DFT results

compound, system, method, remark, QCC C_Q for In-115 [MHz], asymmetry parameter of the nuclear quadrupole interaction
melt-quenched amorphous InGaZnO4 (quench rate 270 K/ps), "In atom (neighbours O at 2.10, 2.13, 2.19, 2.26 and 2.55 Å; H at 1.78 Å; nearest metal Ga at 3.01 Å; 1.78 Å from the defect) at an O vacancy holding two H (charge 0; as two H on metals; the missing O was bonded to 2 In and 1 Ga; nearest metals Ga at 1.8 Å, In at 2.3 Å, Zn at 2.8 Å, In at 2.9 Å and Zn at 3.5 Å)", HSE06 on r2SCAN geometries, "such values missed their lab check, which had only other elements; a learned potential made the glass; includes a lasting rearrangement of the glass", 368, 0.85